| Formula | Space group | System | Theory | Remark | Result |
|---|---|---|---|---|---|
| SiF4 adsorbed on α-cristobalite SiO2(101) with 2.4 OSiMe3 and 2.4 OH per nm² | - | coverage 0.61 per nm², intact | RPBE-D3//r²SCAN+rVV10 | not checked against measurements; one of several forms of this termination; at best metastable, as a reacted form is lower in r2SCAN+rVV10 | E_slab+ads − E_slab − E_ads,free -0.23 eV |
| gas-phase reaction WF5 + NH3 → WF4(NH2) + HF | - | - | ωB97M(2)//ωB97M-V | not checked against measurements; the reactants first form a complex; the barrier from the reactants' complex may be much higher | ΔH^‡ at 298 K for one step, referenced to isolated reactants -13.4 kJ mol⁻¹ |
| InGaZnO4 (amorphous, quench rate = 3 K/ps) | - | 96 O atoms, defect-free, quenched sample 8 | HSE06 on r²SCAN geometries | such values missed their lab check; a learned potential made the glass | average absolute nuclear quadrupole coupling constant C_Q of ¹⁷O across all sites 3.47 MHz; mean absolute ¹⁷O quadrupolar coupling constant C_Q over the 37 sites coordinated by 3 metal atoms 4.72 MHz; mean absolute ¹⁷O quadrupolar coupling constant C_Q over the 58 sites coordinated by 4 metal atoms 2.66 MHz |
| silicon (Si) | - | Ir interstitial (Ir_i), charge 0, spin 1/2, about Cs symmetry, nucleus: Si with 4 Si at 2.36 to 2.37 Å, 5.95 Å from the atom with the most spin, mean of 2 alike | PBEsol on HSE06 geometries | the isotropic part lacks core polarization | isotropic hyperfine constant a(²⁹Si) -9.88 MHz; ²⁹Si dipolar hyperfine coupling T (A∥ = a_iso + 2T) -1.99 MHz |
| 5-layer stack of WSe2 in AbA CaC BcB CbC BcB stacking | - | sites lettered from the bottom, anions in capitals | r²SCAN+rVV10 | - | interplanar spacing across the van der Waals gap between layers 1 and 2 from the bottom 3.280 Å; interplanar spacing across the van der Waals gap between layers 2 and 3 from the bottom 3.273 Å; interplanar spacing across the van der Waals gap between layers 3 and 4 from the bottom 3.260 Å; interplanar spacing across the van der Waals gap between layers 4 and 5 from the bottom 3.267 Å |
| bare (0001) face of cobalt | - | MoCl5 adsorbed on a full inhibitor layer of acetic acid (bound by AcOH → C2H3O2* + ½ H2; 6.8 per nm²), less one molecule per cell,, 1.47 nm² cell | transition-state theory on r²SCAN+rVV10 | not checked against measurements; it binds more strongly between the inhibitors; the adsorbed precursor is ionized, so this holds only at about one per cell; with estimated vibrations | activation energy for molecular desorption from the Arrhenius equation at 400 °C 1.77 eV; log10 of the pre-exponential factor for molecular desorption in s⁻¹ at 400 °C 16.8; common logarithm of k_des in s⁻¹ for the molecularly adsorbed species leaving intact at 250 °C -0.2; common logarithm of k_des in s⁻¹ for the molecularly adsorbed species leaving intact at 400 °C 3.6; common logarithm of k_des in s⁻¹ for the molecularly adsorbed species leaving intact at 550 °C 6.0 |
| two-atom system of uncharged O and S in free space | - | lowest electronic state found, spin-unrestricted | scalar-relativistic r²SCAN | - | twice the total spin projection (2S_z) at 0.35 Å 0.00; twice the total spin projection (2S_z) at 0.4 Å 0.00; twice the total spin projection (2S_z) at 0.45 Å 0.00; twice the total spin projection (2S_z) at 0.5 Å 0.00; twice the total spin projection (2S_z) at 0.6 Å 2; twice the total spin projection (2S_z) at 0.7 Å 2 |
| Al(CH3)Br adsorbed on Al-terminated Al3Ti(110) | - | - | RPBE//rev-vdW-DF2 | the same calculation in rev-vdW-DF2 missed its lab check | ΔEf [Al(s), HBr(g), CH4(g), H2(g) reference] -1.12 eV |
| W | Im-3m | B migration by the interstitial mechanism | r2SCAN meta-GGA | this method missed its lab check on diffusivities | Em (3D diffusion, without ZPE) 1.72 eV; Em (3D diffusion, with ZPE) 1.68 eV |
| the reaction CHNH2* → NH2* + CH* on Si-terminated tetragonal MoSi2(112) | - | - | harmonic transition-state theory on r²SCAN+rVV10//rev-vdW-DF2 | the same calculation in rev-vdW-DF2 missed its lab check on barriers; the surface itself rearranges | log10 kf(200 °C) in s⁻¹ 6.9; log10 kf(300 °C) in s⁻¹ 7.9; log10 kf(400 °C) in s⁻¹ 8.6; log10 of the backward rate constant in site⁻¹ s⁻¹ at 300 °C and unit coverages -7.2 |
| aqueous [Ir(NH3)6]⁴⁺ | - | octahedral, doublet | ωB97M-V/SMD//B3LYP-D4 with no outer waters | - | E_HOMO -12.611 eV; lowest unoccupied molecular orbital (LUMO) energy (state may be diffuse) -4.372 eV; implicit solvation energy -3222.0 kJ mol⁻¹; dipole moment relative to the centre of mass 0.22 D |
| beta-silicon nitride | - | N self-interstitial (N_i), net spin 1 μB at charge +2 and 0 μB at charge +1 | HISS | such values missed their lab check | vertical transition energy for radiative electron capture, initial charge state +2 4.61 eV; vertical photoionisation energy for hole release from charge state +2 2.01 eV |